r2SCAN+rVV10 run on Ba₃PbSe₄ (Pm3̄m, No. 221) finished: formation energy = -1.94 eV per atom
r2SCAN+rVV10 run on Cs₂Cu₃InTe₄ (C2/c, No. 15) finished: formation energy = -0.58 eV per atom
r2SCAN+U run on Ni₃Mn₃V₄O₁₆ (R32, No. 155) finished: formation energy = -2.08 eV per atom
r2SCANh run on Mg₃B₁₄C₆N₈ (P3̄, No. 147) finished: formation energy = -0.72 eV per atom
r2SCAN+rVV10 run on Cs₂NiTeS₂ (P2₁/m, No. 11) finished: formation energy = -0.85 eV per atom
r2SCAN+rVV10 run on AgInTe₂ (I4̄2d, No. 122) finished: formation energy = -0.33 eV per atom [observed: formation enthalpy -123 kJ/mol]
r2SCAN+rVV10 run on NaLi₅MgTe₄ (Cmcm, No. 63) finished: formation energy = -1.10 eV per atom
revTPSS run on Tm₅PdGe₂ (Cmcm, No. 63) finished: formation energy = -0.81 eV per atom